With HSE06 hybrid DFT, we obtain for an O vacancy with added 2 H near the interface of amorphous Al2O3 on amorphous InGaZn4O7 (0.2 Å into the amorphous InGaZn4O7 from interface 2) (remark: one site in one model; includes a wider rearrangement of the stack; not checked against measurements) an E_bind (>0 if bound) with respect to 2 separate H_i at 6.9 Å inside a-InGaZn4O7, E_F at the a-InGaZn4O7 conduction-band minimum of -0.13 eV.